First-principles data

| Formula | Symmetry | Case | Functional | Remark | Directional harmonic mean hole mass ⟨1/m<sub>h</sub>*⟩⁻¹ [mₑ] |
|---|---|---|---|---|---|
| AgYF4 | P4/mmm | on the lattice of AgSbF4 | vdW-DF-C09 | doubtful | 7.297 |